Relaxed structures from a DFT study of P on S's site in ZnS (F-43m)

They can include metastable forms, forms that only their symmetry keeps from distorting, and reference structures, such as a clean host or a free molecule. Many lattices were held, and may come from another functional. Learned potentials proposed many of the starting structures, and made any amorphous part.

A supercell with the defect (1 P, 31 S and 32 Zn atoms, charge -1), relaxed in r2SCAN:
64
Lattice="0 10.7803 0 -10.7803 0 0 0 0 10.7803" pbc="T T T"
Zn -0.002 0.01 0.002
Zn -8.101 2.694 0.002
Zn -2.655 2.735 0.042
Zn -0.045 5.345 0.044
Zn -5.38 5.388 0.002
Zn -8.085 8.085 0.004
Zn -2.696 8.07 0.002
Zn -5.393 10.777 0.003
S -4.056 1.334 1.336
S -6.738 4.044 1.346
P -1.349 4.041 1.349
S -9.418 6.752 1.339
S -6.737 9.433 1.345
S -1.347 9.433 1.346
S -9.417 1.332 1.353
S -4.058 6.754 1.353
Zn -2.694 0.013 2.694
Zn -5.377 2.696 2.694
Zn -0.042 2.735 2.654
Zn -2.655 5.348 2.654
Zn -8.101 5.388 2.696
Zn -5.393 8.086 2.695
Zn -0.002 8.07 2.696
Zn -8.084 10.777 2.695
S -6.734 1.347 4.042
S -6.738 6.741 4.043
S -9.429 9.432 4.043
S -4.043 9.436 4.042
S -1.337 1.334 4.055
S -9.417 4.036 4.058
S -4.056 4.053 4.055
S -1.354 6.754 4.058
Zn -5.389 0.001 5.389
Zn -8.084 2.695 5.393
Zn -2.694 2.696 5.376
Zn -5.393 5.387 5.393
Zn -0.002 5.388 5.379
Zn -8.088 8.082 5.39
Zn -2.695 8.086 5.393
Zn -0.004 10.777 5.393
S -9.429 1.346 6.737
S -4.043 1.348 6.734
S -6.737 4.044 6.736
S -1.347 4.043 6.737
S -9.43 6.741 6.736
S -4.044 6.741 6.737
S -6.736 9.434 6.736
S -1.346 9.433 6.736
Zn -8.088 0 8.087
Zn -5.393 2.695 8.084
Zn -0.002 2.694 8.1
Zn -8.085 5.386 8.085
Zn -2.696 5.388 8.1
Zn -5.39 8.082 8.087
Zn -0.004 8.085 8.085
Zn -2.695 10.777 8.084
S -6.738 1.346 9.429
S -1.354 1.332 9.416
S -4.058 4.036 9.416
S -9.418 4.051 9.418
S -6.736 6.741 9.429
S -1.339 6.752 9.418
S -9.43 9.434 9.429
S -4.044 9.432 9.429

A supercell with the defect (1 P, 31 S and 32 Zn atoms, charge -1), relaxed in HSE06:
64
Lattice="0 10.7803 0 -10.7803 0 0 0 0 10.7803" pbc="T T T"
Zn -0.003 0.014 0.003
Zn -8.102 2.695 0.002
Zn -2.658 2.732 0.037
Zn -0.041 5.35 0.04
Zn -5.377 5.387 0.003
Zn -8.084 8.086 0.002
Zn -2.695 8.069 0.002
Zn -5.395 10.776 0.002
S -4.057 1.333 1.336
S -6.737 4.043 1.346
P -1.349 4.041 1.349
S -9.417 6.753 1.339
S -6.737 9.433 1.346
S -1.347 9.433 1.346
S -9.415 1.331 1.355
S -4.06 6.755 1.355
Zn -2.693 0.016 2.692
Zn -5.374 2.697 2.692
Zn -0.038 2.732 2.658
Zn -8.102 5.387 2.694
Zn -2.658 5.353 2.658
Zn -5.394 8.088 2.696
Zn -0.003 8.069 2.694
Zn -8.082 10.776 2.696
S -6.733 1.348 4.042
S -6.739 6.74 4.043
S -9.43 9.431 4.043
S -4.042 9.437 4.042
S -1.336 1.333 4.057
S -9.415 4.035 4.059
S -4.057 4.054 4.057
S -1.355 6.755 4.059
Zn -5.389 0.002 5.388
Zn -8.082 2.694 5.394
Zn -2.693 2.697 5.373
Zn -5.395 5.388 5.394
Zn -0.003 5.387 5.376
Zn -8.088 8.082 5.39
Zn -2.696 8.088 5.394
Zn -0.002 10.776 5.394
S -9.43 1.346 6.739
S -4.042 1.348 6.732
S -6.737 4.044 6.737
S -1.347 4.043 6.737
S -9.431 6.74 6.735
S -4.044 6.74 6.739
S -6.736 9.434 6.736
S -1.347 9.433 6.737
Zn -8.088 0 8.088
Zn -5.394 2.694 8.082
Zn -0.003 2.695 8.101
Zn -8.084 5.387 8.084
Zn -2.695 5.387 8.101
Zn -5.39 8.082 8.088
Zn -0.003 8.086 8.084
Zn -2.696 10.776 8.082
S -6.739 1.346 9.429
S -1.355 1.331 9.415
S -4.059 4.035 9.415
S -9.417 4.051 9.417
S -6.736 6.74 9.43
S -1.339 6.753 9.417
S -9.431 9.435 9.43
S -4.044 9.431 9.429

A supercell with the defect (1 P, 31 S and 32 Zn atoms, charge -1), relaxed in PBEsol:
64
Lattice="0 10.7803 0 -10.7803 0 0 0 0 10.7803" pbc="T T T"
Zn -0.003 0.012 0.002
Zn -8.101 2.693 0.002
Zn -2.657 2.733 0.038
Zn -0.042 5.348 0.042
Zn -5.378 5.387 0.002
Zn -8.086 8.085 0.005
Zn -2.697 8.069 0.002
Zn -5.394 10.776 0.004
S -4.054 1.336 1.334
S -6.737 4.044 1.346
P -1.35 4.04 1.35
S -9.419 6.751 1.339
S -6.737 9.433 1.345
S -1.346 9.433 1.346
S -9.416 1.332 1.354
S -4.058 6.754 1.354
Zn -2.693 0.016 2.693
Zn -5.374 2.697 2.693
Zn -0.038 2.733 2.657
Zn -8.101 5.388 2.696
Zn -2.658 5.352 2.657
Zn -5.394 8.088 2.695
Zn -0.003 8.069 2.696
Zn -8.083 10.776 2.695
S -6.733 1.349 4.041
S -6.738 6.741 4.043
S -9.429 9.433 4.043
S -4.041 9.438 4.041
S -1.335 1.336 4.054
S -9.416 4.036 4.057
S -4.054 4.055 4.054
S -1.354 6.754 4.057
Zn -5.389 0.001 5.388
Zn -8.083 2.694 5.394
Zn -2.693 2.697 5.374
Zn -5.394 5.385 5.394
Zn -0.003 5.387 5.378
Zn -8.089 8.081 5.39
Zn -2.696 8.088 5.394
Zn -0.005 10.776 5.394
S -9.43 1.346 6.737
S -4.041 1.349 6.732
S -6.737 4.044 6.737
S -1.346 4.044 6.737
S -9.431 6.74 6.736
S -4.044 6.741 6.737
S -6.736 9.435 6.735
S -1.346 9.433 6.737
Zn -8.089 -0.001 8.088
Zn -5.394 2.694 8.082
Zn -0.003 2.694 8.101
Zn -8.086 5.384 8.085
Zn -2.697 5.387 8.101
Zn -5.391 8.081 8.088
Zn -0.006 8.084 8.085
Zn -2.696 10.776 8.082
S -6.738 1.346 9.429
S -1.354 1.332 9.416
S -4.058 4.036 9.416
S -9.419 4.05 9.419
S -6.737 6.74 9.43
S -1.34 6.751 9.419
S -9.431 9.433 9.43
S -4.044 9.433 9.429

A supercell with the defect (1 P, 31 S and 32 Zn atoms, charge -1), relaxed in RPBE:
64
Lattice="0 10.7803 0 -10.7803 0 0 0 0 10.7803" pbc="T T T"
Zn -0.004 0.014 0.003
Zn -8.103 2.695 0.003
Zn -2.656 2.734 0.039
Zn -0.043 5.347 0.043
Zn -5.377 5.387 0.003
Zn -8.085 8.085 0.003
Zn -2.695 8.068 0.003
Zn -5.395 10.775 0.002
S -4.055 1.335 1.333
S -6.737 4.044 1.346
P -1.35 4.04 1.349
S -9.419 6.751 1.337
S -6.737 9.433 1.345
S -1.346 9.433 1.346
S -9.416 1.332 1.356
S -4.058 6.754 1.356
Zn -2.692 0.017 2.692
Zn -5.373 2.698 2.692
Zn -0.039 2.734 2.655
Zn -8.103 5.387 2.695
Zn -2.656 5.351 2.655
Zn -5.395 8.088 2.697
Zn -0.003 8.068 2.695
Zn -8.082 10.775 2.697
S -6.732 1.349 4.04
S -6.739 6.74 4.043
S -9.43 9.431 4.043
S -4.041 9.439 4.04
S -1.333 1.336 4.054
S -9.416 4.034 4.057
S -4.055 4.057 4.054
S -1.356 6.754 4.057
Zn -5.389 0.001 5.388
Zn -8.082 2.692 5.394
Zn -2.692 2.698 5.372
Zn -5.395 5.387 5.394
Zn -0.004 5.387 5.376
Zn -8.089 8.081 5.39
Zn -2.698 8.088 5.394
Zn -0.003 10.775 5.394
S -9.43 1.347 6.738
S -4.041 1.349 6.731
S -6.737 4.044 6.737
S -1.346 4.044 6.737
S -9.431 6.739 6.735
S -4.043 6.74 6.738
S -6.736 9.435 6.735
S -1.346 9.433 6.737
Zn -8.089 -0.001 8.088
Zn -5.395 2.693 8.082
Zn -0.003 2.695 8.102
Zn -8.085 5.386 8.085
Zn -2.695 5.387 8.102
Zn -5.391 8.081 8.088
Zn -0.004 8.085 8.085
Zn -2.698 10.776 8.082
S -6.739 1.347 9.43
S -1.356 1.332 9.416
S -4.058 4.034 9.416
S -9.419 4.052 9.419
S -6.736 6.739 9.43
S -1.338 6.751 9.419
S -9.431 9.435 9.43
S -4.043 9.431 9.429
